| Crystal | Space group | Theory | Result |
|---|---|---|---|
| Rh2Ir3Cu | C2/c | DFT (r2SCAN) | density of states at the Fermi level with spin-orbit coupling 1.12 per eV per atom; atomisation energy per atom including spin-orbit effects 5.57 eV/atom |
| Y2PtAl | P21/m | DFT (r2SCAN) | ΔEf -0.90 eV/atom |
| terbium triformate | R3m, rhombohedral | DFT (r2SCAN) | shear modulus μ 38.4 GPa; E-modulus 101 GPa; ν 0.32; crystallographic density Dx 3.96 g cm⁻³; inverse volume compressibility 92.7 GPa; universal elastic anisotropy (AU) 0.32 |
| Fe2CoInN | P4/mmm | DFT (r2SCAN) | Re(ε) at 633 nm 5.6; optical dielectric constant (imaginary part, 633 nm) 16 |
| ScZrAl | P4/nmm, tetragonal | DFT (r2SCAN) | elastic constant C11 144 GPa; elastic constant C12 33.6 GPa; elastic constant C13 73.0 GPa; elastic constant C33 123 GPa; elastic constant C44 71.9 GPa; elastic constant C66 43.8 GPa |
| Ba2Pd6BiAs | R-3m | DFT (r2SCAN) | average volume per atom 23.7 A^3/atom |
| Ta4CoGe | P4/mcc, tetragonal | DFT (r2SCAN) | L* value 77; CIELAB a* 0.00; CIELAB yellow-blue coordinate b* 0.00; chroma C* 0.00 |
| Ti2WP2 | P4/mbm, tetragonal | DFT (r2SCAN) | absorptive part of the interband relative permittivity at 3 eV 13; absorptive part of the interband relative permittivity at 5 eV 10 |